Computed values

gaseous WOCl⁺ (triplet, cation of: chlorooxotungsten) was studied in ωB97X-D3(BJ), where its W-O distance equals 1.642 Å, its W-Cl distance equals 2.185 Å and its Cl-W-O angle equals 111 degrees. Within ωB97X-D3(BJ), gaseous WOI2⁺ (doublet, cation of: diiodooxotungsten) is found to have a W-O distance of 1.654 Å, a W-I distance (center to ligand) of 2.496 Å, a I-W-I angle of 122 degrees and a I-W-O angle of 113 degrees. Within PBE0-D3(BJ), gaseous WOCl4(CO) is found to have a W-O distance (centre to ligand) of 1.665 Å, a W-Cl distance (centre to ligand) of 2.298 Å, a W-C distance (centre to ligand) of 2.568 Å, an intrinsic atomic orbital charge on the central W of 1.50 e and a Bader charge on the central W of 2.69 e. gaseous WOS⁺ (doublet, cation of: oxosulfidotungsten) was studied in ωB97X-D3(BJ), where its W-O distance equals 1.656 Å, its W-S distance equals 2.066 Å and its O-W-S angle equals 104 degrees. Within PBE0-D3(BJ), gaseous WO2Me2 is found to have a W-O distance (centre to ligand) of 1.695 Å, a W-C distance (centre to ligand) of 2.099 Å, an intrinsic atomic orbital charge on the central W of 1.76 e and a Bader charge on the central W of 2.59 e. gaseous WOCl4(NHMe2) (name: tetrachloro(dimethylamine)oxotungsten) was studied in ωB97X-D3(BJ), where its W-O distance equals 1.670 Å, its shortest W-Cl distance (center to ligand) equals 2.297 Å, its longest W-Cl distance (center to ligand) equals 2.315 Å, its W-N distance equals 2.467 Å, its smallest Cl-W-Cl angle equals 89 degrees and its largest Cl-W-Cl angle equals 164 degrees. Within ωB97X-D3(BJ), gaseous WO2(NMe2)2 (name: bis(dimethylamido)dioxotungsten) is found to have a W-O distance (center to ligand) of 1.715 Å, a W-N distance (center to ligand) of 1.940 Å, a N-W-N angle of 110 degrees, a N-W-O angle of 108 degrees and a O-W-O angle of 115 degrees. Within PBE0-D3(BJ), gaseous WO(NMe2)4 is found to have a W-O distance (centre to ligand) of 1.709 Å, a shortest W-N distance (centre to ligand) of 1.969 Å, a longest W-N distance (centre to ligand) of 2.017 Å, an intrinsic atomic orbital charge on the central W of 1.70 e and a Bader charge on the central W of 2.76 e. the transition state in the aqueous cleavage of the W-O bond of WO2(OH)-OWO2OH (a cluster model of WO3) by OH⁻ (4 further explicit waters, etchant at 1 mol/L, hydrolysis; at this point: W-O breaks) was studied in B3LYP-D4/C-PCM, where its W-O distance (bond to the leaving group) equals 2.837 Å and its magnitude of the imaginary frequency equals 45 cm-1. gaseous WO2HF was studied in PBE0-D3(BJ), where its W-O distance (centre to ligand) equals 1.687 Å, its W-H distance (centre to ligand) equals 1.710 Å, its W-F distance (centre to ligand) equals 1.848 Å, its intrinsic atomic orbital charge on the central W equals 1.81 e and its Bader charge on the central W equals 2.73 e. Within ωB97X-D3(BJ), the reactant-side complex (WCl5 + HOSiH2OSiH2OH → W(OSiH2OSiH2OH)Cl4 + HCl, gas phase) (doublet; path: proton relay through the neighboring OH; second reactant: a molecular model of a pair of neighbouring silanols; surface modeled: silica) is found to have a W-O distance (bond that the reaction forms) of 2.15 Å, a W-O Mayer bond order (bond that the reaction forms) of 0.42, a H-Cl distance (bond that the reaction forms) of 3.75 Å, a H-Cl Mayer bond order (bond that the reaction forms) of 0.00, a H-O distance (bond that the reaction forms) of 1.74 Å and a H-O Mayer bond order (bond that the reaction forms) of 0.07. Within PBE0-D3(BJ), gaseous WO2 is found to have a W-O distance (centre to ligand) of 1.678 Å, an intrinsic atomic orbital charge on the central W of 1.04 e and a Bader charge on the central W of 1.71 e.